Computed values

Within r2SCAN, Ca$_{4}$Pt$_{3}$Ag [R-3m, No. 166] is found to have an absorption of a small sphere in water (400 to 700 nm) of 28 μm²/μm³ and an absorption of a small sphere in water (700 to 1350 nm) of 4.8 μm²/μm³. Within r2SCAN+rVV10, Y$_{2}$As [Cmcm, No. 63] is found to have an absorption of a small sphere in water (400 to 700 nm) of 18 μm²/μm³ and an absorption of a small sphere in water (700 to 1350 nm) of 8.7 μm²/μm³.